DFT results

r2SCAN meta-GGA run on copper in Fm-3m, freestanding (100) thin film (t = 1.07 nm), 6-atomic-layer slab, ordered O adsorption on the top side at 7.8 × 10¹⁴ atoms/cm², conduction along [011] at 300 K, site-projected within atomic spheres finished: G_ads/G_total (ballistic, adsorbed O) = 4.4 %, relative contribution of atomic layer 1 from the top to the ballistic conductance = 13.4 %, relative contribution of atomic layer 2 from the top to the ballistic conductance = 14.9 %, relative contribution of atomic layer 3 from the top to the ballistic conductance = 17.6 %, relative contribution of atomic layer 4 from the top to the ballistic conductance = 17.3 %, relative contribution of atomic layer 5 from the top to the ballistic conductance = 16.8 %